{"compound": "α-SnO", "system": "Ga_Sn–Y_Sn center", "method": "HSE06", "remark": "shallow levels aren't counted", "highest stable charge [e]": 2, "lowest stable charge [e]": 0}
{"compound": "edgarbaileyite (Hg6Si2O7)", "system": "F_O, site 8j at 0.19 0.18 0.26", "method": "r2SCAN with HSE06 band edges", "unpaired electrons (charge +1)": 0.00, "unpaired electrons (charge 0)": 1, "unpaired electrons (charge -1)": 0.00}